In5Al2P4Sb3 (Cm), neutral Al interstitial, 42-atom cell, from the pure elements
functional: LAK
remark: doubtful: it includes the strain energy of another functional's geometry
defect formation enthalpy ΔHf: 2.98 eV

Cd8Se5Te3 (P3m1), neutral Se vacancy (site 3 of 5), 48-atom cell, from the pure elements
functional: MACE-MPA-0+D3(BJ) (machine-learned potential)
defect formation enthalpy ΔHf: 2.68 eV

YGeS (I4/mmm), (100) surface, 7.5 Å film
functional: r²SCAN
⟨dNN⟩: 2.646 angstrom
vertical distance between the film's topmost and bottommost nuclei: 6.285 angstrom
shortest interatomic distance: 2.478 angstrom

PtPd₃Au₂ (No. 123), Pt(Au)× defect, 24-atom simulation cell, with respect to the elemental phases
functional: r2SCAN-L
remark: doubtful: it includes the strain energy of another functional's geometry
defect formation enthalpy ΔHf: 0.13 eV

Ni2InBi (P-6m2), neutral In-on-Bi antisite (site 1 of 2), 36-atom cell, from the pure elements
functional: optB86b-vdW
remark: doubtful: it includes the strain energy of another functional's geometry
defect formation enthalpy ΔHf: -0.40 eV

InGaTe2 (P3m1), Tl substituting for In (site 1 of 4), 25% Tl
functional: HSE06+D3
remark: doubtful: two programs disagree under rev-vdW-DF2
c lattice constant: 35.40 angstrom

In₂AsSb (No. 12), (010) face, 10.1-Å-thick slab
functional: r²SCAN
surface energy: 0.40 J/m2

Fe₃CoPd₄Mn₄Ni₄ (No. 10)
functional: HSE06
remark: doubtful: it includes the strain energy of another functional's geometry
enthalpy of mixing ΔH_mix from the R3̄m end members CoPdMnNi and FePdMnNi: -120.1 meV/atom

SmScSi (I4/mmm), (100) surface, 8.5 Å film
functional: GGA-PBEsol
⟨dNN⟩: 2.825 angstrom
vertical distance between the film's topmost and bottommost nuclei: 7.065 angstrom
shortest interatomic distance: 2.664 angstrom

GeSi₂C₂Sn (No. 186), Sb(Sn) defect, 1 out of 8
functional: N12
DOS within ~0.4 eV of EF: 0.178 states/eV per atom

In₃TaO₄ (No. 44)
functional: vdW-DF-C09
remark: doubtful: it relaxed to a cell whose proportions differ from the given one's by over 8%
mh* (harmonic average over directions): 0.693 m₀

Ti4Ru2Ir (P-1)
functional: PET-OMat-S (machine-learned potential)
average volume per atom: 15.0 Å³/atom

W2CoPt5 (Amm2)
functional: MACE-MPA-0 (machine-learned potential)
formation energy: -0.21 eV per atom

Bi₂Si₃O₉ (No. 176), Re(Si) defect, 1 out of 6
functional: LDA
remark: doubtful: it includes the strain energy of another functional's geometry
substitutional energy: 6.83 eV

Ti₂NbIn (No. 123)
functional: MACE-MPA-0 (machine-learned potential)
B0: 118 GPa

Ga4AlSb5 (F222), Si substituting for Sb (site 3 of 3), 1 in 15
functional: r²SCAN
lattice parameter a: 3.151 angstrom
b: 7.632 angstrom
c lattice constant: 38.28 angstrom
mean dopant-site bond length (CN = 6): 2.713 angstrom
volumetric strain based on volume per atom: -1.932 %

Nb₂CSSe, V(Se)× defect in a sheet, 35-atom simulation cell, with respect to the elemental phases
functional: HSE06
remark: doubtful: it includes the strain energy of another functional's geometry
defect formation enthalpy ΔHf: 1.62 eV

HfRh2Al5 (I4/mmm)
functional: r²SCAN
formation energy: -0.78 eV per atom

ZrAu2 (I4/mmm)
functional: LDA
calculated bandgap energy: 0.00 eV

Sc₂PtPd, (110)-oriented film, roughly 9 Å in thickness, outermost Pd sites occupied by Ni
functional: mBEEF
DOS within ~0.2 eV of EF: 0.557 states/eV per atom

ZnCd₂Hg₄STe₆ (No. 8)
functional: PET-MAD-S 1.6 (machine-learned potential)
formation energy: -0.38 eV per atom

Pt3TeS2Se3 (P3m1), neutral S vacancy (site 1 of 2), 36-atom cell
functional: r²SCAN
DOS within ~0.4 eV of EF: 0.271 states/eV per atom

Ba₂Cd₂As₃ (No. 12), Al(Cd) defect (site 2 of 2), 1 out of 12
functional: PET-OMat-S (machine-learned potential)
substitutional energy: -0.15 eV

Hf₂VN₃ (No. 164), Ta(V) defect, 1 out of 4
functional: r²SCAN
remark: doubtful
lattice parameter a: 3.147 angstrom
c lattice constant: 7.580 angstrom
mean dopant-site bond length (CN = 6): 2.165 angstrom
volumetric strain based on volume per atom: 1.325 %